At the r2SCAN level, the nearest metal to an H on metal at an O vacancy holding two H (charge 0) in amorphous InGaZnO_x (In/Ga/Zn molar ratio 3/2/1) (remark: such values missed their lab check; a learned potential made the glass; some sites include a lasting rearrangement of the glass) shows a magnitude of the ⁷¹Ga quadrupole coupling constant C_Q, averaged over 9 sites where the metal is Ga of 16.5 MHz, a magnitude of the weakest ⁷¹Ga NMR quadrupolar coupling C_Q among 9 such Ga sites of 4.6 MHz, an absolute ⁷¹Ga C_Q (highest of 9 sites where that metal is Ga) of 38.1 MHz and a 1σ spread of the ⁷¹Ga NQCC (C_Q, absolute value) across 9 Ga-occupied sites of 10.7 MHz.